Within PBEsol, BSi2Sb in I-42d is found to have a single-crystal elastic constant C33 of 149.7 GPa, a single-crystal elastic constant C44 of 80.51 GPa, a Hill-averaged Poisson ratio of 0.232, a longitudinal sound speed in the polycrystalline material of 6.503 km s⁻¹, an aggregate shear-wave velocity VS of 3.842 km s⁻¹ and a θD from elastic constants of 480.9 K.

Within LDA, TlSnI3 in R-3 is found to have a single-crystal elastic constant C33 of 16.46 GPa, a single-crystal elastic constant C44 of 4.61 GPa, a Hill-averaged Poisson ratio of 0.438, a longitudinal sound speed in the polycrystalline material of 1.880 km s⁻¹, an aggregate shear-wave velocity VS of 0.625 km s⁻¹ and a θD from elastic constants of 61.05 K.

MgVPd2 in P4/mmm was studied in PBEsol, where its single-crystal elastic constant C33 equals 209.8 GPa, its single-crystal elastic constant C44 equals 94.25 GPa, its direction-averaged ωp equals 4.819 eV, its bare in-plane plasma frequency ωp,ab equals 4.870 eV, its c-axis Drude plasma frequency equals 4.716 eV and its direction-averaged resistivity scaling figure of merit (ρ0λ) equals 10.22 10⁻¹⁶ Ω m².

Within LDA, the silver tin cadmium chloride Ag2SnCdCl6 in R3 is found to have a single-crystal elastic constant C33 of 47.33 GPa, a single-crystal elastic constant C44 of 5.97 GPa, a Hill-averaged Poisson ratio of 0.456, a longitudinal sound speed in the polycrystalline material of 3.512 km s⁻¹, an aggregate shear-wave velocity VS of 0.996 km s⁻¹ and a θD from elastic constants of 118.7 K.

Within PBEsol, the cesium silver tin chloride CsAgSnCl6 in P312 is found to have a single-crystal elastic constant C33 of 16.19 GPa, a single-crystal elastic constant C44 of 5.77 GPa, a Hill-averaged Poisson ratio of 0.366, a longitudinal sound speed in the polycrystalline material of 2.525 km s⁻¹, an aggregate shear-wave velocity VS of 1.160 km s⁻¹ and a θD from elastic constants of 120.8 K.

Within PBEsol, the magnesium potassium gallium sulfide Mg2KGaS4 in I-42m is found to have a single-crystal elastic constant C33 of 30.66 GPa, a single-crystal elastic constant C44 of 20.59 GPa, a Hill-averaged Poisson ratio of 0.322, a longitudinal sound speed in the polycrystalline material of 4.923 km s⁻¹, an aggregate shear-wave velocity VS of 2.522 km s⁻¹ and a θD from elastic constants of 296.8 K.

the potassium yttrium indium iodide KYIn2I6 in R3 was studied in PBEsol, where its single-crystal elastic constant C33 equals 11.06 GPa, its single-crystal elastic constant C44 equals 4.49 GPa, its maximum phonon frequency at Γ (simulation cell) equals 155.6 1/cm, its Hill-averaged Poisson ratio equals 0.402, its longitudinal sound speed in the polycrystalline material equals 1.896 km s⁻¹ and its aggregate shear-wave velocity VS equals 0.768 km s⁻¹.

YRh3Al2 in P6/mmm was studied in HSE06, where its single-crystal elastic constant C33 equals 285.2 GPa, its single-crystal elastic constant C44 equals 80.37 GPa, its Hill-averaged Poisson ratio equals 0.271, its longitudinal sound speed in the polycrystalline material equals 5.988 km s⁻¹, its aggregate shear-wave velocity VS equals 3.354 km s⁻¹ and its θD from elastic constants equals 435.7 K.

Within LDA+U, ZnAlInTiO6 in R3 is found to have a single-crystal elastic constant C33 of 303.3 GPa, a single-crystal elastic constant C44 of 67.31 GPa, a maximum phonon frequency at Γ (simulation cell) of 695.6 1/cm, a ZnIn2TiO6–ZnAl2TiO6 mixing energy (R3 endmembers as reference) of 28.14 meV atom⁻¹, a Hill-averaged Poisson ratio of 0.340 and a longitudinal sound speed in the polycrystalline material of 7.241 km s⁻¹.

Within WC, B2NP in P3m1 is found to have a single-crystal elastic constant C33 of 658.5 GPa, a single-crystal elastic constant C44 of 165.3 GPa, a Hill-averaged Poisson ratio of 0.162, a Vickers hardness predicted by an empirical model of 28.82 GPa, a longitudinal sound speed in the polycrystalline material of 12.29 km s⁻¹ and an aggregate shear-wave velocity VS of 7.804 km s⁻¹.

GePb3 in I-42d was studied in LDA, where its single-crystal elastic constant C33 equals 57.15 GPa, its single-crystal elastic constant C44 equals 23.99 GPa, its Hill-averaged Poisson ratio equals 0.300, its longitudinal sound speed in the polycrystalline material equals 2.736 km s⁻¹, its aggregate shear-wave velocity VS equals 1.462 km s⁻¹ and its θD from elastic constants equals 151.5 K.

the Sr-Y-Zn-Ga compound SrYZn2Ga2 in P-3m1 was studied in PBEsol, where its single-crystal elastic constant C33 equals 75.90 GPa, its single-crystal elastic constant C44 equals 32.81 GPa, its Hill-averaged Poisson ratio equals 0.206, its longitudinal sound speed in the polycrystalline material equals 4.451 km s⁻¹, its aggregate shear-wave velocity VS equals 2.708 km s⁻¹ and its θD from elastic constants equals 319.5 K.

Within PBEsol, GePbCSn in P-4m2 is found to have a single-crystal elastic constant C33 of 79.12 GPa, a single-crystal elastic constant C44 of 34.14 GPa, a Hill-averaged Poisson ratio of 0.343, a longitudinal sound speed in the polycrystalline material of 3.640 km s⁻¹, an aggregate shear-wave velocity VS of 1.779 km s⁻¹ and a θD from elastic constants of 209.2 K.

Ca2Pd3As in R-3m was studied in PBEsol, where its single-crystal elastic constant C33 equals 165.7 GPa, its single-crystal elastic constant C44 equals 24.12 GPa, its Hill-averaged Poisson ratio equals 0.332, its longitudinal sound speed in the polycrystalline material equals 4.568 km s⁻¹, its aggregate shear-wave velocity VS equals 2.289 km s⁻¹ and its θD from elastic constants equals 290.1 K.

Within HSE06+D3(BJ), Hf2SSe2Te in P3m1 is found to have a single-crystal elastic constant C33 of 57.92 GPa, a single-crystal elastic constant C44 of 18.14 GPa and a Hill-averaged Poisson ratio of 0.203.

Within PBEsol, In6PN4Sb in P3m1 is found to have a single-crystal elastic constant C33 of 104.3 GPa, a single-crystal elastic constant C44 of 1.47 GPa and a Hill-averaged Poisson ratio of 0.410.